Calculations on an O atom (bonded to 2 In and 1 Ga; 3.59 Å from the defect) at an O vacancy (charge +2; the missing O was bonded to 2 In and 2 Zn; nearest metals Zn at 2.2 Å, In at 2.3 Å, In at 2.4 Å, Zn at 2.5 Å and Zn at 3.4 Å) in a-InGaZnO4 with HSE06 on r2SCAN geometries (remark: such values missed their lab check; a learned potential made the glass) yield a quadrupole coupling C_Q of ¹⁷O of 4.76 MHz.